Calculated properties

the Bethe-Salpeter equation (on r2SCAN's bands, from G0W0's gap), with any spin-orbit correction run on Na2CaNb4O8 in P-62m, gap: G0W0 finished: photon energy of the first bright exciton, with its try's spin-orbit shift = 2.23 eV
derived from HSE06, and from the Bethe-Salpeter equation (on r2SCAN's bands, from G0W0's gap), with any spin-orbit correction run on LiDy4Al2TaO12 in P-1, gap: G0W0 finished: photon energy of the first bright exciton, with its try's spin-orbit shift = 5.45 eV
derived from HSE06, and from the Bethe-Salpeter equation (on r2SCAN's bands, from G0W0's gap), with any spin-orbit correction run on KTeO3 in Fm-3m, No. 225, gap: G0W0 finished: photon energy of the first bright exciton, with its try's spin-orbit shift = 2.08 eV
derived from HSE06, and from the Bethe-Salpeter equation (on r2SCAN's bands, from G0W0's gap), with any spin-orbit correction run on BaZnSnWO6 in R3m finished: photon energy of the first bright exciton, with its try's spin-orbit shift = 3.48 eV